Calculations on Mg2CdSe3 (C2/m) with r²SCAN yield a mean atomic volume of 21.4 Å3/atom.
With r²SCAN, we obtain for Cd3Sn4S3Se4 (R3m) a mean atomic volume of 24.3 Å3/atom.